Calculated properties

| Formula | Space group | System | Method | Remark | Si-29 contact hyperfine constant [MHz] | ²⁹Si anisotropic hyperfine parameter b (with A∥ = a + 2b) [MHz] |
|---|---|---|---|---|---|---|
| diamond cubic Si | Fd-3m | vacancy of Si next to interstitial F, charge 0, spin 1/2, about Cs symmetry, nucleus: Si with 3 Si at 2.32 to 2.33 Å, with the most spin | r2SCAN on HSE06 geometries | the isotropic part lacks core polarization | -314 | -61.4 |